| compound | system | method | remark | initial-state Zn 1s binding energy relative to the average for zinc in the defect-free film [eV] | Zn 1s BE shift (initial state only, same atom, defective minus pristine) [eV] |
|---|---|---|---|---|---|
| amorphous InGaZnO4 of low density (4.75 g/cm³) | Zn atom (bonded to 4 O; 3.77 Å from the defect) at an O vacancy holding two H (charge +2; as one H on metal and a hydroxyl; the missing O was bonded to 2 In and 1 Ga; nearest metals Ga at 1.7 Å, In at 2.0 Å, In at 2.4 Å, Ga at 3.3 Å and Zn at 3.8 Å) | r2SCAN | not checked against measurements; a learned potential made the glass; without the cell's charged background, about 0.2 eV higher per unit of positive charge; with the core hole its sign may differ | 0.03 | 0.36 |